HSE06+D3(BJ) run on O_i near the a-Al₂O₃/1L-MoS₂ interface, 2.1 Å from interface 1 inside amorphous Al₂O₃, coordinated by 1 Al + 1 O in the +2 charge state and by 2 Al + 1 H in the -2 state (remark: one site in one model; shallow levels aren't counted; includes a wider rearrangement of the stack; the defect moves or rebonds away from this site) finished: stable charge with the Fermi level at the VBM of monolayer MoS2 = 2 e, stable charge with the Fermi level at the CBM of monolayer MoS2 = -2 e
HISS run on O dangling bond (backed by two Hf) near the interface of amorphous HfO₂ on monolayer MoS₂, in the amorphous HfO₂, 1.5 Å away from interface 2 (remark: one site in one model; shallow levels aren't counted) finished: stable charge with the Fermi level at the VBM of monolayer MoS2 = 1 e, stable charge with the Fermi level at the CBM of monolayer MoS2 = -1 e
TASK run on undercoordinated O with one Si neighbor near the interface of amorphous SiO₂ on monolayer MoS₂, in the amorphous SiO₂, 2.4 Å away from interface 2 (remark: one site in one model; shallow levels aren't counted) finished: stable charge with the Fermi level at the VBM of monolayer MoS2 = 0.00 e, stable charge with the Fermi level at the CBM of monolayer MoS2 = -1 e